formula & system & method & remark & Eth (thermochemical, 0 K) [eV] \\
\hline
the gas-phase ion-pair formation e⁻ + TeO2F → TeO2⁺ + F⁻ + e⁻ & - & CCSD(T)//ωB97X-D3(BJ) & not checked against measurements; spin-contaminated & 9.91 \\
the gas-phase dissociative ionization e⁻ + Si(OH)2 → Si(OH) + OH⁺ + 2 e⁻ & - & B2GP-PLYP-D3(BJ)//ωB97X-D3(BJ) & not checked against measurements & 18.25 \\
gas-phase EI fragmentation NbCl5 + e⁻ → [NbCl4]⁺ + Cl + 2e⁻ & - & CCSD(T)//ωB97X-D3(BJ) & not checked against measurements & 10.62 \\
CHF2⁻ + C2F5 fragmentation channel in DEA to gaseous CF3CF2CHF2 & parent molecule: 1,1,1,2,2,3,3-heptafluoropropane & B2GP-PLYP-D3(BJ)//ωB97X-D3(BJ) & not checked against measurements & 3.17 \\
dissociative electron attachment to gas-phase TeO2(OH) yielding TeO(OH)⁻ + O & - & PBE0-D3(BJ)//ωB97X-D3(BJ) & not checked against measurements & 0.92 \\
the gas-phase dissociative electron attachment e⁻ + SiHBr3 → SiHBr2 + Br⁻ & - & r²SCAN-D4//ωB97X-D3(BJ) & not checked against measurements & 0.46 \\
formation of the loosely bound complex SiF(NH3)⁻ and a free F atom by DEA to SiF2(NH3) in the gas phase & - & B2GP-PLYP-D3(BJ)//ωB97X-D3(BJ) & not checked against measurements & 6.18 \\
gas-phase ion-pair formation e⁻ + Al(OEt)2 → Al(OEt)⁺ + OEt⁻ + e⁻ & - & r²SCAN-D4//ωB97X-D3(BJ) & not checked against measurements & 9.67 \\
gas-phase dissociative ionization e⁻ + Te(tBu)F → TeF⁺ + tBu + 2 e⁻ & - & CCSD(T)//ωB97X-D3(BJ) & not checked against measurements & 11.29 \\
gas-phase ion-pair formation e⁻ + PdMe2 → PdMe⁺ + CH3⁻ + e⁻ & - & B2GP-PLYP-D3(BJ)//ωB97X-D3(BJ) & not checked against measurements & 10.17 \\
gas-phase dissociative ionization e⁻ + Ru(PhEt)(chd) → Ru(chd)⁺ + PhEt + 2 e⁻ & PhEt: ethylbenzene, chd: 1,3-cyclohexadiene & B2GP-PLYP-D3(BJ)//ωB97X-D3(BJ) & not checked against measurements & 9.84 \\
gas-phase dissociative attachment (e + Ti(NH3) → NH3 + Ti⁻) & - & r²SCAN-D4//ωB97X-D3(BJ) & not checked against measurements & 0.13 \\